Compound & Case & Method & Remark & Result \\
\hline
α-quartz silica & vacancy–S defect pair (v_Si–S_O), most favourable atomic arrangement for each defect charge & r²SCAN & depends on the cell's size; not checked against measurements & rate of change with pressure of E_T − E_V for the (0/-2) level 43 meV/GPa; pressure coefficient of the (0/-2) transition level relative to the conduction band, as depth below the CBM 50 meV/GPa \\
rhombohedral perovskite LAO & Si–Mg defect pair (Si_Al–Mg_Al), most favourable atomic arrangement for each defect charge & HSEsol & rough, as the host's stress is far from linear; not checked against measurements & rate of change with pressure of E_T − E_V for the (+1/0) level -5 meV/GPa; pressure coefficient of the (+1/0) transition level relative to the conduction band, as depth below the CBM -6 meV/GPa \\